Q: What does DFT-HSE06 give for Al2B6N5P3 [No. 156] (-2% axial strain in the [1-100] direction)?
A: The calculated smallest direct gap is 1.708 eV and the median optical transition energy E_med is 8.486 eV.

Q: What does DFT-PBEsol give for AlAs2Ga3P2 [No. 42] ((100) plane strained biaxially by +1%)?
A: The calculated smallest direct gap is 1.152 eV.

Task: estimate the DFT-HSE06 result for CuBC4N4 [P-43m] (+2% biaxial strain in the (110) plane, other dimensions held).
Answer: calculated smallest direct gap 4.858 eV, energy relative to the unstrained structure 4.150 meV atom⁻¹ and average in-plane normal stress (+ tensile, − compressive) 2.305 GPa

Q: What does HSEsol give for As2BaLi4 [No. 166]?
A: The calculated smallest direct gap is 1.744 eV.

Task: estimate the MS2 result for KOsAlH6 [P312].
Answer: calculated smallest direct gap 2.647 eV

Task: estimate the DFT-PBEsol result for AgZnGaSe3 [Cm] (+0.5% uniaxial strain along [010]) (remark: doubtful: the gap is so narrow that the bands may be crossed or inverted).
Answer: calculated smallest direct gap 0.054 eV

Task: estimate the DFT-PBEsol result for K2AuCuSe2 [C2/m] (+1.5% biaxial strain in the (010) plane, other dimensions held).
Answer: calculated smallest direct gap 1.380 eV

Task: estimate the LC-ωPBE result for AgAs2Te2Y3 [No. 115].
Answer: calculated smallest direct gap 6.314 eV